Calculated properties

- the transition state of the gas-phase protolysis SiBr(OH)3 + H2O → Si(OH)4 + HBr, singlet path: ωB97X-D3(BJ) bond-breaking Si···Br distance 2.44 Å, Mayer bond order of the breaking Si–Br bond 0.81, bond-breaking H···O distance 0.97 Å, Mayer bond order of the breaking H–O bond 0.93, incipient Si–O bond distance 1.97 Å, MBO of the forming Si–O bond 0.57
- transition state for gas-phase ligand exchange between SiBr₄ and SiCl₄ to give SiBr₃Cl and SiBrCl₃, on the singlet surface: ωB97X-D3(BJ) incipient Si–Br bond distance 2.37 Å, MBO of the forming Si–Br bond 0.79